According to r2SCAN meta-GGA, the (001) surface of V8O15 [P-1] (ending in O over V2O, O, O and O) has an E_vac − E_F of 4.83 eV.
According to r2SCAN meta-GGA, Gd2Tl(0001) [P63/mmc] (top layer GdTl, then Gd) has an E_vac − E_F of 3.47 eV.
According to r2SCAN meta-GGA, V3Cr3Ga2(11-20) [R32] (top layer V, then Cr) has an E_vac − E_F of 3.70 eV.
At the r2SCAN meta-GGA level, B20 cobalt monosilicide(111) (top layer half a layer of Si, then Co) shows an E_vac − E_F of 4.83 eV. When CoSi (P213) is measured, the work function is 4.87 eV (polycrystal).
According to r2SCAN meta-GGA, the (001) surface of SrPtCuGa2 [P4/nmm] (ending in half a plane of Sr over Ga) has an E_vac − E_F of 2.26 eV.
According to r2SCAN meta-GGA, the (0001) surface of YNiIn [P-62m] (ending in Y3Ni over Ni2In3) has an E_vac − E_F of 3.00 eV.
According to r2SCAN meta-GGA, the (101) surface of CuMg7O8 [P4/mmm] (ending in Mg2O2 over Mg2O2 and Mg2O2) has an E_vac − E_F of 3.72 eV.
At the r2SCAN meta-GGA level, MnCo(111) [Pm-3m] (top layer half a layer of Co, then Mn) shows an E_vac − E_F of 3.94 eV.
At the r2SCAN meta-GGA level, TaCo2B(011) [P21/c] (top layer B, then Co) shows an E_vac − E_F of 4.69 eV.
At the r2SCAN meta-GGA level, Mo3CoB3(001) [Cmcm] (top layer half a layer of Co, then MoB) shows an E_vac − E_F of 4.58 eV.
According to r2SCAN meta-GGA, V3AsTe3(10-10) [P63/m] (top layer Te, then V) has an E_vac − E_F of 5.25 eV.
According to r2SCAN meta-GGA, the (110) face of IrO2 (iridium oxide) [Pa-3] (top layer O, then Ir2O2) has an E_vac − E_F of 5.29 eV.